Calculated properties

low-density a-InGaZnO4 (ρ = 5.53 g/cm³), Ga atom (neighbours O at 1.83, 1.87, 1.88 and 2.34 Å; H at 1.69 Å; nearest metal Ga at 2.93 Å; 1.69 Å from the defect) at an O vacancy holding one H (charge +1; as H on metal; the missing O was bonded to 1 In, 1 Ga and 2 Zn; nearest metals Ga at 1.9 Å, Zn at 2.0 Å, In at 2.3 Å, Zn at 2.6 Å and Ga at 3.5 Å); r2SCAN ΔSCF (remark: not checked against measurements; a learned potential made the glass; without the cell's charged background, about 0.2 eV higher per unit of positive charge); Ga 2p core-level binding energy shift relative to the Ga average in the defect-free film: 0.38 eV